Computed values

cubic ScB3N4 (P-43m, no. 215) (P-42m ordering) was studied in B3PW91 (remark: doubtful: a label or description may not fit the structure that was computed), where its optical constant k at λ = 193 nm equals 0.513.

tetragonal Li2RbTlTe2 (P4mm, no. 99) (with the lattice vectors of CsRbLi2Te2) was studied in PBEsol, where its modulus of rigidity (Hill average) equals 5.90 GPa, its Hill Young's modulus EH equals 14.93 GPa, its C11 equals 30.71 GPa, its C12 equals 2.03 GPa and its C13 equals 5.45 GPa.

Within GW (G0W0 from r2SCAN), palmierite-type V2Ba3O8 ((0001) plane strained biaxially by +2%) is found to have a theoretical Eg (direct) of 6.404 eV. In experiments on unstrained V2Ba3O8 (rhombohedral, R-3m), the optical gap is 4.0 eV (fundamental absorption boundary, optical absorption).

tetragonal AlAg2BaTe4 (I-42m, no. 121) was studied in HISS, where its atomic volume equals 32 Å3/atom.

Within HSE06, cubic Hg3BeS4 (P-43m, no. 215) (pressure: 2 GPa) is found to have a theoretical Eg (direct) of 1.615 eV, a mh* (harmonic average over directions) of 0.835 m0 and a median of the energy distribution of optical transitions of 6.216 eV.

Within WC, rhombohedral Mg7Se5Te2 (R3m, no. 160) (remark: doubtful: it includes the strain energy of another functional's geometry) is found to have a formation energy of -1.1 eV atom⁻¹.

NbW3S4Te4 (Pm) was studied in rev-vdW-DF2, where its density of states within about 0.4 eV of the Fermi energy equals 0.315 states/eV per atom.

orthorhombic Au2V (Cmcm, no. 63) (-4.5% axial strain along [100] at fixed cross-section) was studied in r²SCAN, where its theoretical band gap equals 0.0 eV.

Within PBEsol, hexagonal Fe6VNb (P-6m2, no. 187) is found to have an atomic volume of 11 Å3/atom.

orthorhombic CrTiMo2N4 (Imma, no. 74) was studied in PBEsol, where its magnetization M equals 0.4 μB per atom.

HfFeAuSi2 (I-4m2) was studied in r2SCAN-L, where its formation energy equals -0.2 eV atom⁻¹.

NbRu2Ni3Al4 (P4mm) was studied in r2SCAN+rVV10, where its density of states within about 0.2 eV of the Fermi energy equals 0.543 states/eV per atom.

Within AM05, tetragonal PbSiAs2 (I-42d, no. 122) (with the lattice vectors of CdSiAs2) is found to have a density of states within about 0.2 eV of the Fermi energy of 0.267 states/eV per atom.

Within r²SCAN, tetragonal YGe2 (I41/amd, no. 141) ((001) plane strained biaxially by +1%) is found to have a theoretical band gap of 0.0 eV. In experiments on unstrained YGe2 (Cc (tetragonal), I41/amd), the band gap is 0 eV (a metal, no gap).

Within r²SCAN, tetragonal PbAlBa2S6 (P4/mmm, no. 123) is found to have a spectral reflectance at 589 nm of 13.62 %, a RI at 589 nm of 1.815, an optical constant k at λ = 589 nm of 0.693, a RI at 193 nm of 2.050 and an optical constant k at λ = 193 nm of 1.863.

L12 Pd3Fe (Pm-3m, no. 221) was studied in PBEsol, where its atomic volume equals 14 Å3/atom.